DFT results

GaIn3As4 at −1.15% strain by VASP (HSE06, coarse mesh) => band-to-band radiative recombination coefficient B 0.651 10⁻¹⁰ cm³/s, log10 of the direct electron Auger coefficient C_n -28.29 cm⁶/s, energy offset of the lowest satellite valley (X or L) 0.575 eV
strained InAs with ε = +1.2% by golden rule on k·p from HSE with spin-orbit coupling, exact exchange interpolated by composition => band-to-band radiative recombination coefficient B 0.394 10⁻¹⁰ cm³/s
strained GaSb with ε = +1.2% by VASP (HSE06, coarse mesh) => band-to-band radiative recombination coefficient B 1.92 10⁻¹⁰ cm³/s, log10 of the direct electron Auger coefficient C_n -28.74 cm⁶/s, log₁₀ of the direct h-h-e Auger–Meitner coefficient C_p -28.75 cm⁶/s, energy offset of the lowest satellite valley (X or L) 0.253 eV
Ga4AsSb3 system under study by VASP (HSE06, coarse mesh) => band-to-band radiative recombination coefficient B 0.783 10⁻¹⁰ cm³/s, log₁₀ of the direct h-h-e Auger–Meitner coefficient C_p -28.83 cm⁶/s, energy offset of the lowest satellite valley (X or L) -0.220 eV
strained AlIn3Sb4 with ε = +1% by golden rule on k·p from HSE with spin-orbit coupling, exact exchange interpolated by composition => band-to-band radiative recombination coefficient B 1.25 10⁻¹⁰ cm³/s
InSb at −0.4% strain by VASP (HSE06, coarse mesh) => band-to-band radiative recombination coefficient B 0.440 10⁻¹⁰ cm³/s, log₁₀ of the direct h-h-e Auger–Meitner coefficient C_p -26.26 cm⁶/s, energy offset of the lowest satellite valley (X or L) 0.677 eV
strained Ga3InAs4 with ε = +1.4% by VASP (mBJ) => band-to-band radiative recombination coefficient B 0.603 10⁻¹⁰ cm³/s, log₁₀ of the direct h-h-e Auger–Meitner coefficient C_p -28.42 cm⁶/s, energy offset of the lowest satellite valley (X or L) 0.483 eV
strained GaInSb2 with ε = −2% by VASP (HSE06, coarse mesh) => band-to-band radiative recombination coefficient B 1.44 10⁻¹⁰ cm³/s, log10 of the direct electron Auger coefficient C_n -27.13 cm⁶/s, energy offset of the lowest satellite valley (X or L) 0.231 eV
strained GaIn3As3P with ε = −2% by VASP (HSE06, coarse mesh) => band-to-band radiative recombination coefficient B 0.939 10⁻¹⁰ cm³/s, log₁₀ of the direct h-h-e Auger–Meitner coefficient C_p -28.41 cm⁶/s, energy offset of the lowest satellite valley (X or L) 0.419 eV
Ga2In2As3P system under study by golden rule on k·p from HSE with spin-orbit coupling, exact exchange interpolated by composition => band-to-band radiative recombination coefficient B 1.01 10⁻¹⁰ cm³/s
AlGaIn2Sb4 at −2% strain by VASP (mBJ) => band-to-band radiative recombination coefficient B 1.04 10⁻¹⁰ cm³/s, log₁₀ of the direct h-h-e Auger–Meitner coefficient C_p -29.71 cm⁶/s, energy offset of the lowest satellite valley (X or L) -0.0727 eV